DFT results

Calculations on a threefold-coordinated Ge with two Si and one Ge neighbours and an unpaired dangling bond, near SiO2 on relaxed Si0.75Ge0.25(001) (0.9 Å into the Si0.75Ge0.25 from interface 1, total charge +1, reaction: Ge-H + H on an anion → bare Ge + H2) with HSE06 + transition-state theory with a kT/h prefactor (remark: one path at one site in one model; this method missed its lab check) yield a log10(k_reverse [s⁻¹]) at 125 °C, incl. ZPE of 7.3 and a log10(k_reverse [s⁻¹]) at 400 °C, incl. ZPE of 9.8.

With HISS + transition-state theory with a kT/h prefactor, we obtain for an In dangling bond (backed by two P and one O) near the interface of HfO2 on In-terminated InP(001) (0.9 Å into the InP from interface 2, the lower cation-terminated (001) face of InP against HfO2, total charge +1, reaction: In-H + H in a bond of the channel → bare In + H2) (remark: one path at one site in one model; the bonds that change differ from those named; the products have a lower arrangement; not checked against measurements) a log10(k_reverse [s⁻¹]) at 125 °C, incl. ZPE of -2.8 and a log10(k_reverse [s⁻¹]) at 400 °C, incl. ZPE of 3.8.

With HSE06 + transition-state theory with a kT/h prefactor, we obtain for ordinary oxygen site in the vicinity of the interface of amorphous SiO2 on amorphous InGaZnO4, model #2 (3.4 Å into the amorphous InGaZnO4 from interface 2, total charge +1, reaction: O-H → H on another O, sought towards the channel's middle) (remark: one path at one site in one model; an end point may not be fully relaxed; the products have a lower arrangement; not checked against measurements) a log10(k_reverse [s⁻¹]) at 125 °C, incl. ZPE of 1.7 and a log10(k_reverse [s⁻¹]) at 400 °C, incl. ZPE of 6.5.

Calculations on a threefold-coordinated As with a dangling bond (bonded to one Al, one Ga and one In) near the interface of Al2O3 on As-terminated (001) In0.5Ga0.5As (1.1 Å into the In0.5Ga0.5As from interface 1, the upper As-terminated (001) face of In0.5Ga0.5As against Al2O3, total charge +1, reaction: As-H → bare As + H in a nearby bond) with HSE06 + transition-state theory with a kT/h prefactor (remark: one path at one site in one model; the bonds that change differ from those named; may include a change elsewhere in the stack; not checked against measurements) yield a log10(k_reverse [s⁻¹]) at 125 °C, incl. ZPE of 5.4 and a log10(k_reverse [s⁻¹]) at 400 °C, incl. ZPE of 8.7.

With HSE06 + transition-state theory with a kT/h prefactor, we obtain for V_O near the a-HfO2/a-In2O3 interface (6.5 Å into the amorphous In2O3 from interface 1, total charge +2, reaction: H in the O vacancy + H on a nearby anion → the vacancy + H2) (remark: one path at one site in one model; may include a change elsewhere in the stack; the products have a lower arrangement; not checked against measurements) a log10(k_reverse [s⁻¹]) at 125 °C, incl. ZPE of 5.7 and a log10(k_reverse [s⁻¹]) at 400 °C, incl. ZPE of 8.9.

With HISS + transition-state theory with a kT/h prefactor, we obtain for an N dangling bond (backed by three Ga) near the interface of Al2SiO5 on GaN(0001) (1.1 Å into the GaN from interface 2, the N face, (000-1), of GaN against Al2SiO5, total charge +1, reaction: among the atoms of N-H + H on an anion, a step that breaks N-H, Al-O, O-H, O-Al, Al-O and Al-O and forms N-H, Al-O, O-Al, Al-O, O-Al and O-H) (remark: one path at one site in one model; a more direct path may be much lower; an end point may not be fully relaxed; more than one step, with one saddle converged; not checked against measurements) a log10(k_reverse [s⁻¹]) at 125 °C, incl. ZPE of -19.9 and a log10(k_reverse [s⁻¹]) at 400 °C, incl. ZPE of -6.2.

Calculations on a Si dangling bond (backed by three Si, a centre of the Pb family) near the interface of (110) silicon with a SiO2 overlayer (0.9 Å into the Si from interface 1, total charge 0, reaction: Si• + NH3 → Si-NH2 + H) with r²SCAN+rVV10 + transition-state theory with a kT/h prefactor (remark: one path at one site in one model; the released atom ends up bonded, not free; an end point may not be fully relaxed; more than one step, with one saddle converged; not checked against measurements) yield a log10(k_reverse [s⁻¹]) at 125 °C, incl. ZPE of 6.8 and a log10(k_reverse [s⁻¹]) at 400 °C, incl. ZPE of 9.5.

With r²SCAN + transition-state theory with a kT/h prefactor, we obtain for a Ge dangling bond (backed by two Ge and one Si) near the interface of SiO2 on relaxed Si0.25Ge0.75(001) (0.5 Å into the Si0.25Ge0.75 from interface 2, total charge 0, reaction: Ge-H → bare Ge + H in a nearby bond) (remark: one path at one site in one model; the products have a lower arrangement; the same calculation in HSE06 missed its lab check) a log10(k_reverse [s⁻¹]) at 125 °C, incl. ZPE of 4.3 and a log10(k_reverse [s⁻¹]) at 400 °C, incl. ZPE of 8.1.